Simulation summary

Crystal & Space group & Case & Method & Remark & Result & observed \\
\hline
Ta$_2$NbC$_3$ & No. 187 & V$_{Ta}$ (q = 0) (site 1 of 3), 36 atoms per supercell & PBEsol & - & density of states within about 0.4 eV of the Fermi level 0.312 states/eV per atom & - \\
ZrSn$_3$S$_8$ & No. 166 & V$_{Sn}$ (q = 0), 24 atoms per supercell & HSE06@PBE & - & calculated widest gap near the Fermi level 1.615 eV; calculated gap between filled and empty levels 1.615 eV & - \\
rock salt PbTe & No. 225 & V$_{Pb}$ (q = 0), 32 atoms per supercell & PBE0 & doubtful: the moment doesn't fit the electron count, so bands are partly filled on this k-mesh & calculated widest gap near the Fermi level 1.119 eV; calculated gap between filled and empty levels 0.000 eV; net spin moment of the cell 0.500 μB; largest spin moment on one atom 0.048 μB & undoped PbTe (cubic, Fm-3m): band gap 0.31 eV (298 K) \\
rhombohedral CrCl3 & R-3 & sheet, 2 layers & rVV10 & - & cleavage energy 0.27 J/m² & - \\
Co3IrC & Pm-3m & - & PET-OMat-S (machine-learned potential) & - & volume 10.8 Å³ per atom & - \\
Co$_4$HfZrSi$_4$ & No. 65 & - & PBE & - & lattice constant a 5.283 Å; lattice constant b 9.637 Å; lattice constant c 5.282 Å & - \\
(11-20) Ga$_2$AlAs$_3$ surface & No. 156 & d$_{slab}$ = 10.2 Å & PBE+D3(BJ) & doubtful: it includes the strain energy of another functional's geometry & surface energy 0.85 J/m² & - \\
BiSb$_7$ & No. 160 & Bi$_{Sb}$ (q = 0) (site 3 of 3), in the antimony-rich limit, using a cell of 32 atoms & PET-MAD-S 1.6 (machine-learned potential) & - & defect formation energy 0.02 eV & - \\
BiSbSn2O7 & Imma & - & LAK & - & mean electron mass 0.41 electron masses & - \\
(11-20) Ga$_3$PAsSb surface & No. 156 & d$_{slab}$ = 4.0 Å & LDA & - & mean distance to the nearest neighbour 2.368 Å; distance between the film's outermost nuclei 2.965 Å; shortest distance between two atoms 2.271 Å & - \\
Na$_2$TaNbO$_6$ & No. 225 & - & revTPSS & - & volume 12.5 Å³ per atom & - \\
ThAu$_2$Al$_2$ & No. 129 & La$_{Th}$, 10% La substitution & r2SCAN & - & lattice constant a 4.405 Å; lattice constant c 10.41 Å; mean distance from the doped site to its 16 nearest neighbours 3.395 Å; change in volume per atom 0.326 % & - \\
Cd2Zn2S3Se & P3m1 & Br substituting for S (site 2 of 3), 1 in 12 & r2SCAN & - & substitution energy 1.40 eV & - \\
Ga$_4$AlAsPSb$_3$ & No. 1 & - & PET-MAD-S 1.6+D3(BJ) (machine-learned potential) & - & energy of formation -0.30 eV per atom & - \\
In4AlPAs4 & R3m & (11-20) surface, 6.4 Å film & PET-MAD-S 1.6 (machine-learned potential) & - & surface energy 0.68 J/m² & - \\
IrPtSi$_2$ & No. 26 & - & PET-OMAD-S (machine-learned potential) & - & energy of formation -0.77 eV per atom & - \\
rutile WO2 & P42/mnm & - & r2SCAN & - & lattice constant a 4.979 Å; lattice constant c 2.685 Å & - \\
(11-20) GaAl$_2$PAs$_2$ surface & No. 156 & d$_{slab}$ = 7.9 Å & HSE06@PBE & - & calculated smallest direct gap 2.112 eV & - \\
(010) HgZn$_3$S$_4$ surface & No. 8 & d$_{slab}$ = 9.8 Å & PBEsol+D3(BJ) & doubtful: it includes the strain energy of another functional's geometry & surface energy 0.68 J/m² & - \\
fluorite CaF$_2$ & - & S$_{F}$, on 1 of 32 sublattice sites & r2SCAN & - & substitution energy 7.62 eV & - \\
Co2ZrSi2 & I4/mmm & Sb substituting for Si, 1 in 10 & PBEsol & - & lattice constant a 3.735 Å; lattice constant c 9.725 Å; mean distance from the doped site to its 5 nearest neighbours 2.420 Å; change in volume per atom 3.115 % & - \\
(101) body-centered tetragonal In surface & - & d$_{slab}$ = 8.3 Å & PBEsol & doubtful: it includes the strain energy of another functional's geometry & surface energy 0.43 J/m² & In (I4/mmm): mean surface energy 0.674 J/m² (high temperature, near melting point) \\
GeSi3O8 & C2 & neutral Si vacancy (site 1 of 2), 24-atom cell & RPBE & - & net spin moment of the cell 4 μB; largest spin moment on one atom 0.766 μB & - \\
SiGe & No. 36 & Ge$_{Si}$ (q = 0), (10-10)-oriented, in-plane biaxial strain of +2.4%, supercell size 32 atoms & PBEsol & - & mean outward shift of the defect site's first shell of neighbours 0.041 Å; largest shift of a host atom 0.043 Å & - \\